{"compound": "Ba2ZnCdSn2", "space_group": "C2/m", "method": "MACE-MPA-0 (machine-learned potential)", "remark": "doubtful: the cell and its end members may not have kept one structure", "energy of mixing from BaZnSn and BaCdSn in the P63/mmc structure [meV/atom]": 3.614}
{"compound": "Ba4Zn3CdSn4", "space_group": "Imm2", "method": "r²SCAN+SOC", "remark": "doubtful: it includes the strain energy of another functional's geometry", "energy of mixing from BaZnSn and BaCdSn in the P63/mmc structure [meV/atom]": 5.681}